Simulation summary

When a (10-10)-oriented surface of 4H-ZnSe (3.4 Å film) is calculated with DFT (r2SCAN), the valence band maximum below the vacuum level is 6.00 eV. Experiment gives ZnSe (F-43m) an ionisation energy of 6.76 eV. We ran DFT (PBEsol) on Al at the Sn position (Al_Sn) in Au-Sn compound AuSn (Cmcm, no. 63) (under -1.5% of biaxial strain in the (11-20) plane, 1 in 16) and found that its near-Fermi-level density of states (DOS, window half-width ≈ 0.4 eV) is 0.361 states/eV per atom.